Simulation summary

Zn6CuGaTi4 in P2/c, 2 + 2 superlattice | r2SCAN meta-GGA | ΔEf -0.30 eV atom⁻¹
Sc2Se3, sheet | HSE06+D3 | electron affinity (EA) 4.63 eV
GaAlMgSe4 in P2, 2 + 2 superlattice | r2SCAN meta-GGA | effective mass of electrons 0.21 m_0
trinickel silicide in Pm-3m | r2SCAN meta-GGA | density of electronic states g(E) within roughly 0.4 eV on either side of the Fermi level 0.602 states/eV per atom
rhombohedral BiAlO3 in R3c | B3PW91 | calculated band gap Eg 4.62 eV
Ni3GeTe2, free-standing 2D crystal, two layers, parallel, Te over Ge | OFR2 | density of electronic states g(E) within roughly 0.2 eV on either side of the Fermi level 0.569 states/eV per atom
NaCuMnTeSe in P3m1, 1 + 1 superlattice | SCAN (remark: doubtful: it includes the strain energy of another functional's geometry) | ΔEf -0.64 eV atom⁻¹
PtMo in Pmma | SevenNet-0 (machine-learned potential) | ΔEf -0.40 eV atom⁻¹
Pd5Fe in Cmmm | r2SCAN meta-GGA | mean atomic volume 14.6 Å^3/atom
Hf2ZrScNb4 in Cmm2, 1 + 1 superlattice | DFT (PBEsol) | mean atomic volume 19.6 Å^3/atom
W2BC2 in Imm2 | optPBE-vdW | mean atomic volume 9.6 Å^3/atom
Sc2SeSF2 in P21/m, 2 + 2 superlattice | HISS+SOC | harmonic average of the effective mass of holes over crystal directions 0.460 m_0
HfZrTi2Te8 in P2/m, 1 + 1 superlattice | HSE06+D3(BJ) | calculated band gap Eg 0.00 eV
V6MoFe in Pm-3 | DFT-LDA | density of electronic states g(E) within roughly 0.4 eV on either side of the Fermi level 1.138 states/eV per atom
chalcopyrite silver indium disulfide in I-42d | HSE06 hybrid DFT | effective mass of electrons 0.16 m_0
PbCdP2 in I-42d | HSE06 hybrid DFT (remark: doubtful: it includes the strain energy of another functional's geometry) | ΔEf 0.06 eV atom⁻¹
WMoN4 in P-6m2, 1 + 1 superlattice | AK13 | effective mass of electrons 0.94 m_0
W2MnMgO8 in P2, 1 + 1 superlattice | optB88-vdW (remark: not the ground state) | magnetic moment 0.42 μB per atom
chromium thiochloride, free-standing 2D crystal, two layers, turned 180°, Cl over Cl | rVV10 (remark: doubtful) | E_vac − E_VBM 6.44 eV
AlCd2Mg in Cmcm | SG4 (remark: doubtful: the k-mesh, or the interpolation on it, may be too coarse) | density of electronic states g(E) within roughly 0.4 eV on either side of the Fermi level 0.343 states/eV per atom
SnPbSSe in Cm | r2SCAN+rVV10 | mean atomic volume 26.7 Å^3/atom
FeCu3Se2S2 in Cmm2, 1 + 1 superlattice | HSE06 hybrid DFT | magnetic moment 0.38 μB per atom
FeAlAg2S4 in I-4 | DFT-LDA (remark: doubtful: it includes the strain energy of another functional's geometry) | ΔEf -0.50 eV atom⁻¹
Pt2Fe2V in C2/m | MACE-MPA-0 (machine-learned potential) | mean atomic volume 13.7 Å^3/atom
GaInV4C2 in P-3m1, 2 + 2 superlattice | MACE-MPA-0 (machine-learned potential) | Hill shear modulus 83.82 GPa | aggregate Young's modulus Y (VRH) 215.5 GPa | Poisson's ratio (Voigt–Reuss–Hill average) 0.285 | longitudinal wave speed cL in a polycrystal 6.429 km s⁻¹ | transverse sound velocity vt of the polycrystalline aggregate 3.523 km s⁻¹ | θD from elastic constants 501.6 K
TaMo3 in Fm-3m | r2SCAN meta-GGA | density of electronic states g(E) within roughly 0.4 eV on either side of the Fermi level 0.478 states/eV per atom
fergusonite lutetium orthoniobate in C2/c | r2SCAN meta-GGA | calculated band gap Eg 4.09 eV
AlCo4Mn2Ge in P4/mmm, 1 + 1 superlattice | WC | ΔEf -0.32 eV atom⁻¹
Ga3RhCoMg2 in Cm, 1 + 1 superlattice | DFT (PBEsol) | density of electronic states g(E) within roughly 0.4 eV on either side of the Fermi level 0.468 states/eV per atom
C15 TiCo2 in Fd-3m | DFT-LDA | density of electronic states g(E) within roughly 0.4 eV on either side of the Fermi level 1.345 states/eV per atom
Ru2P2SeS in Pc, 2 + 2 superlattice | SevenNet-l3i5 (machine-learned potential) | bulk modulus 150 GPa
Pd2Pt2CoNi in P4mm, 1 + 1 superlattice | PET-OMat-S (machine-learned potential) | Hill shear modulus 75.47 GPa | aggregate Young's modulus Y (VRH) 198.9 GPa | largest normal-mode wavenumber at the simulation cell's Brillouin-zone center 239.0 cm⁻¹ | Poisson's ratio (Voigt–Reuss–Hill average) 0.318 | longitudinal wave speed cL in a polycrystal 4.456 km s⁻¹ | transverse sound velocity vt of the polycrystalline aggregate 2.302 km s⁻¹